Simulation summary

harmonic transition-state theory on RPBE//rev-vdW-DF2 predicts that the elementary step CH3CH2I(ad) → CH2CH2I(ad) + H(ad) on acac-modified Rh(111) (ligand density 1.9 nm⁻²) (1.57 nm² cell, acac: acetylacetonate) (remark: an adsorbed state may be short-lived) has a lg(k_rev/s⁻¹) at 300 °C, site-normalised, unit coverages of 7.3.